Be2SiGePSbAs2 [P1] by rSCAN (remark: doubtful: it includes the strain energy of another functional's geometry) => Be2Ge2PSbAs2–Be2Si2PSbAs2 mixing energy (P1 endmembers as reference) -1.754 meV atom⁻¹